DFT results

Calculations on DyNi5P2 (space group Immm) with r2SCAN (remark: 4f moments left out; the magnetic order is undecided) yield a largest atomic moment of 0.24 μB, a magnetisation of 0.09 T, a size of the spin polarisation at Fermi level of 22 % and a lead of parallel spins over the best other order of 1 meV per magnetic atom.
With r2SCAN, we obtain for Cr7Mg16N24Te (space group Pm) (remark: the magnetic order is undecided) a largest atomic moment of 1.31 μB and a magnetisation of 0.16 T.
With r2SCAN, we obtain for IrFe2 (space group P4/mmm) a largest atomic moment of 3.39 μB, a magnetisation of 2.10 T, a size of the spin polarisation at Fermi level of 42 % and a lead of parallel spins over the best other order of 20 meV per magnetic atom.
With r2SCAN, we obtain for VBe8Si7As12P4 (space group P1) (remark: the magnetic order is undecided) a largest atomic moment of 1.03 μB and a magnetisation of 0.02 T.
With HSE06, we obtain for Zr2MoO6 (space group P-1) (remark: the magnetic order is undecided) a largest atomic moment of 1.10 μB and a magnetisation of 0.00 T.
With r2SCAN, we obtain for AlRhCe (space group Pnma) (remark: the magnetic order is undecided) a largest atomic moment of 0.84 μB, a magnetisation of 0.14 T, a size of the spin polarisation at Fermi level of 37 % and a lead of parallel spins over the best other order of 2 meV per magnetic atom.
With HSE06, we obtain for Ca3SnV4P8O32 (space group Cm) (remark: the magnetic order is undecided) a largest atomic moment of 0.78 μB, a magnetisation of 0.00 T and a lead of parallel spins over the best other order of -3 meV per magnetic atom.
Calculations on Ti2Ge (space group I4/mmm) with r2SCAN+rVV10 yield a largest atomic moment of 0.57 μB, a magnetisation of 0.00 T, a size of the spin polarisation at Fermi level of 0.00 % and a lead of parallel spins over the best other order of -10 meV per magnetic atom.
Calculations on MnCoSn4 (space group I422) with r2SCAN yield a largest atomic moment of 3.29 μB, a magnetisation of 0.00 T, a size of the spin polarisation at Fermi level of 0.00 % and a lead of parallel spins over the best other order of -55 meV per magnetic atom.
With r2SCAN, we obtain for In2Eu2Ca2N (space group I41/amd) (remark: the magnetic order is undecided) a largest atomic moment of 6.62 μB, a magnetisation of 0.00 T, a size of the spin polarisation at Fermi level of 0.00 % and a lead of parallel spins over the best other order of -3 meV per magnetic atom.
Calculations on Sn16In31WS16 (space group P2) with r2SCAN+rVV10 (remark: the magnetic order is undecided) yield a largest atomic moment of 1.48 μB, a magnetisation of 0.02 T, a size of the spin polarisation at Fermi level of 76 % and a lead of parallel spins over the best other order of 0.0 meV per magnetic atom.
Calculations on AlCuTi (space group Amm2) with r2SCAN yield a largest atomic moment of 1.07 μB, a magnetisation of 0.35 T, a size of the spin polarisation at Fermi level of 17 % and a lead of parallel spins over the best other order of 20 meV per magnetic atom.
Calculations on Ca3CuNi4S8O32 (space group P-1) with r2SCAN+U (remark: the magnetic order is undecided) yield a largest atomic moment of 1.73 μB, a magnetisation of 0.00 T and a lead of parallel spins over the best other order of -8 meV per magnetic atom.
Calculations on ScFeLi2O4 (space group I-4m2) with r2SCAN+U yield a largest atomic moment of 3.95 μB, a magnetisation of 0.00 T and a lead of parallel spins over the best other order of -178 meV per magnetic atom.
With r2SCAN, we obtain for RhCo8Ge8Te7 (space group P1) a largest atomic moment of 0.98 μB and a magnetisation of 0.00 T.
With r2SCAN+U+rVV10, we obtain for perovskite CrTmO3 (remark: 4f moments left out) a largest atomic moment of 2.36 μB, a magnetisation of 0.00 T and a lead of parallel spins over the best other order of -22 meV per magnetic atom. When CrTmO3 (Pnma) is measured, the ordered moment is 2.58 μB (for Cr, 4.2 K).